With HSE06, we obtain for Cu2C2N3H2Br2 (No. 15) a calculated band gap of 1.65 eV. Calculations on ZrCo2Ga3 (P6/mmm) with r²SCAN yield a calculated band gap of 0.00 eV. With r²SCAN, we obtain for Pd14AuTe (No. 38) a formation energy of -0.04 eV per atom. Calculations on TiTa4S8 (No. 194) with r²SCAN yield a bulk modulus of 82 GPa. Calculations on Y2ScPd9 (No. 123) with r²SCAN yield an absorption of a small sphere in water (400 to 700 nm) of 8.1 μm²/μm³ and an absorption of a small sphere in water (700 to 1350 nm) of 5.5 μm²/μm³. With r2SCAN+rVV10, we obtain for 119Sn Mössbauer spectroscopy of CsNaSnBr4 (No. 11) an isomer shift against CaSnO3 or SnO2 (Sn) of 4.02 mm/s, a quadrupole splitting (Sn) of 0.80 mm/s, a field gradient Vzz (Sn) of -9.65 ×10²¹ V/m² and a field gradient's asymmetry (Sn) of 0.15. Calculations on Cs2YbMgBi2 (No. 115) with r2SCAN with spin–orbit coupling yield a r2SCAN gap with the coupling of 0.00 eV. With r²SCAN, we obtain for Sc3Zr2Bi3 (P63/mcm) a colour CIELAB (L*) of 71, a colour CIELAB (a*) of 0.00, a colour CIELAB (b*) of 3 and a colour CIELAB (C*) of 3. With r2SCAN+rVV10, we obtain for C5H5NO5S (No. 19) an energy above hull of 353 meV/atom, a cohesive energy of 4.71 eV/atom and a density of 1.91 g/cm³. With r²SCAN, we obtain for Y2GaAlGe (No. 59) a field gradient Vzz (Al) of 3.29 ×10²¹ V/m², a field gradient's asymmetry (Al) of 0.16, a quadrupole coupling size (Al) of 11.7 MHz, a highest NQR line (Al) of 3.48 MHz, a field gradient Vzz (Ge) of 3.80 ×10²¹ V/m² and a field gradient's asymmetry (Ge) of 0.46. Calculations on RhPb2 (No. 140) with r²SCAN yield a states at the Fermi level per eV per atom of its element (Rh 4d) of 0.64, a states at the Fermi level per eV per atom of its element (Pb 6s) of 0.080 and a states at the Fermi level per eV per atom of its element (Pb 6p) of 0.30. With r2SCAN+rVV10, we obtain for TaNiSe5 (Cmcm) a colour CIELAB (L*) of 74, a colour CIELAB (a*) of -3, a colour CIELAB (b*) of 12 and a colour CIELAB (C*) of 13. With HSE06, we obtain for ZrIrBi (No. 216) a calculated least direct gap of 0.91 eV, a calculated band gap with spin-orbit coupling of 0.77 eV and a calculated least direct gap with spin-orbit coupling of 0.77 eV. Calculations on ScZrAs2 (P4/mmm) with r²SCAN yield a quadrupole coupling size (Zr) of 4.48 MHz and a highest NQR line (Zr) of 1.34 MHz. Calculations on Ti2Ge3Si (No. 20) with r²SCAN yield a mean interband ε2 from 800 to 2500 nm of 30. With r²SCAN, we obtain for NiAsP (No. 31) an absorption of a small sphere in water (400 to 700 nm) of 8.4 μm²/μm³ and an absorption of a small sphere in water (700 to 1350 nm) of 2.6 μm²/μm³. Calculations on MgHf5Zn6 (No. 71) with r²SCAN yield a mean Bader basin volume (Mg) of 5.9 Å³, a mean Bader basin volume (Hf) of 16.8 Å³ and a mean Bader basin volume (Zn) of 20.0 Å³. With r²SCAN, we obtain for Sc4CuAl (No. 8) a mean Bader charge (Sc) of 0.97 e, a mean Bader charge (Cu) of -2.25 e and a mean Bader charge (Al) of -1.65 e. With r²SCAN, we obtain for Sc6Co2Pd (Immm) a largest spin moment within a sphere of 0.56 μB. Calculations on PtInGa (No. 62) with r²SCAN yield a unscreened plasma energy of free electrons of 7.50 eV, a least unscreened plasma energy over polarisations of 7.36 eV, a lowest plasmon of 13.88 eV, a plasmonic quality −ε1/ε2 at 633 nm of 2.0, a sunlight absorbed by an opaque piece of 25 % and a daylight through a 10 nm film of 49 %. Calculations on Fr3ZnH5 (I4/mcm) with r2SCAN shifted to the HSE06 gap yield a refractive index at 589 nm (across c) of 1.87 and a refractive index at 589 nm (along c) of 1.89. Calculations on ScNi2B2 (No. 15) with r²SCAN yield a resistivity times mean free path along worst axis of 18.6 ×10⁻¹⁶ Ω m². Calculations on Sr2Pd4Ge3Bi (No. 115) with r²SCAN yield a mean Bader charge (Sr) of 1.43 e, a mean Bader charge (Pd) of -0.68 e, a mean Bader charge (Ge) of -0.06 e and a mean Bader charge (Bi) of 0.04 e. Calculations on SrPt2InSn (No. 11) with r²SCAN yield an interband ε2 (3 eV) of 6.7 and an interband ε2 (5 eV) of 5.8.